Computed values

Calculations on a free-standing θ-Al₂O₃(001) slab (C2/m) with 5 cation layers (pristine surface, indexed using lattice parameters 11.8, 2.9 and 5.6 Å) with r2SCAN+rVV10 (remark: not checked against measurements) yield an out-of-plane cation–anion polar displacement magnitude δ⊥ at the film center of 0.008 Å.